one-shot HSE06 on r2SCAN+rVV10 orbitals and geometries predicts that a freestanding (210)-oriented brookite (Pbca) TiO2 film 2 cation layers thick (orientation given in the axes of a 9.2 × 5.4 × 5.1 Å cell, both faces clean) (remark: not checked against measurements; these methods wrongly put other TiO2 phases below rutile) has an energy relative to bulk rutile (P42/mnm) of 327.1 meV per cation and an energy of the bulk counterpart above bulk rutile (P42/mnm) of -42.7 meV per cation.